First-principles data

Calculations on a titanium monovacancy in orthorhombic TiSi (Pnma) with PBEsol + transition-state theory with r²SCAN vibrations (remark: the same calculation in r2SCAN missed its lab check on diffusion in compounds) yield a base-10 logarithm of the b-axis defect diffusivity in cm²/s at 300 °C of -28.2.

Calculations on HCHO adsorbed on Co/Si-terminated CoSi(100) with detailed balance with unit sticking on rev-vdW-DF2 (remark: this method missed its lab check on binding energies) yield a base-10 logarithm of the desorption rate constant in s⁻¹ at 200 °C of 2.1, a base-10 logarithm of the desorption rate constant in s⁻¹ at 300 °C of 4.7 and a base-10 logarithm of the desorption rate constant in s⁻¹ at 400 °C of 6.4.

With B3LYP-D4/C-PCM, we obtain for the first transition state in the aqueous oxidation of the Si-H bond of Si(SiH3)F2-H (a cluster model of silicon) by H2O2 (3 further explicit waters, etchant at 1 mol/L, multistep oxidation; at this point: Si-O forms and H transfer) a silicon–hydrogen separation along the bond to the leaving group of 1.475 Å, a modulus of the imaginary frequency ωi of 496 1/cm, a silicon–oxygen separation along the forming bond of 1.941 Å and an angle of the bond being formed to the leaving-group bond of 86 °.

With r²SCAN, we obtain for a vanadium atom occupying a silicon lattice site in orthorhombic NiSi (Pnma) (remark: not checked against measurements; it's magnetic in only some functionals) a formation energy relative to the most stable V site in the extreme Ni-rich limit, where a native defect has zero formation energy of 0.00 eV, a formation energy relative to the most stable V site in the extreme Si-rich limit, where a native defect has zero formation energy of 3.20 eV and a formation energy above that of the most favorable V site, for chemical potentials at the middle of their allowed range of 1.09 eV.

With CCSD(T)//ωB97X-D3(BJ), we obtain for the reaction GeHI(g) + e⁻ → GeI(g) + H⁻(g) (remark: not checked against measurements) a thermochemical onset at 0 K of 2.03 eV.

With r²SCAN+rVV10, we obtain for β-Si3N4(0001) with 6.0 Cl and 6.0 NH per nm² and adsorbed H2O (coverage 0.67 per nm², intact) (remark: at best metastable, as a reacted form is lower in r2SCAN+rVV10) a sum of the net atomic Bader charges over the adsorbate of -0.01 e and a vacuum level shift upon adsorption of 0.11 eV.

Calculations on outward diffusion of N at the Mo(110) surface (the most weakly bound atom of an adsorbed layer of 10.7 N atoms/nm² (6 per cell), with the others left on the surface, from its most stable site 2.15 to 4.3 Å deep to that up to 2.15 Å deep) with RPBE + harmonic transition-state theory on rescaled rev-vdW-DF2 geometries and vibrations (remark: not checked against measurements; a whole plane shifted sideways, so it may depend on the slab's size) yield a log₁₀ rate constant (s⁻¹) at 200 °C of 3.1, a log₁₀ rate constant (s⁻¹) at 300 °C of 4.8 and a log₁₀ rate constant (s⁻¹) at 400 °C of 6.1.

Calculations on polar orthorhombic (Pca21) HfO2 with Sr on 3.12% of the cation sites and compensating vacancies on 1.56% of the O sites ((111) film at +2% biaxial strain, one quasi-random Hf31SrO63 cell, lowest unconstrained path found for polarization reversal in 32 formula units) with r²SCAN (remark: not checked against measurements; the path passes a structure below both polar states) yield a ferroelectric switching barrier of 32.1 meV per formula unit.

With r²SCAN, we obtain for cubic AlNi (Pm-3m) (under a constant hydrostatic pressure of 4 GPa, in tension along [111], other stresses relaxed, stress and strain counted from the hydrostatic state) (remark: past the first instability in r2SCAN) a volume strain εV in tension at ε = 30% of 15.1 % and a volume strain εV in tension at ε = 32.5% of 16.0 %.

With LDA, we obtain for zincblende Ga0.75Sc0.25N with 50% Al cation substitution (stress-free, one quasi-random Al24Sc12Ga12N48 cell) a lattice constant a of 4.486 Å.

With optB88-vdW//rev-vdW-DF2, we obtain for the H-transfer step from adsorbed SiHF to the W(110) surface, SiHF* → SiF* + H* (remark: not checked against measurements) a reaction energy relative to isolated adsorbed species, without coadsorbate interactions of -0.45 eV.

Calculations on the aqueous oxidation of the Si-Si bond of Si(OSiH3)(SiH3)2-SiH3 (a cluster model of silicon under its native oxide) by peracetic acid (3 further explicit waters, etchant at 1 mol/L, multistep oxidation) with PBE0-D3(BJ)/SMD//B3LYP-D4 (remark: this method missed its lab check) yield a free energy of the pre-reaction complex with respect to the isolated reactants at 25 °C of 23.7 kJ mol⁻¹, a ΔGIM relative to the sum of the isolated reactants (adduct intermediate, T = 25 °C) of 71.0 kJ mol⁻¹, a Gibbs free energy of TS2 (Si–O formation, Si–Si and O–O cleavage, H transfer) relative to the separated reactants at 25 °C of 88.6 kJ mol⁻¹ and a Gibbs energy ΔG of the post-reactive complex relative to the reactants at infinite separation (25 °C) of -471.1 kJ mol⁻¹.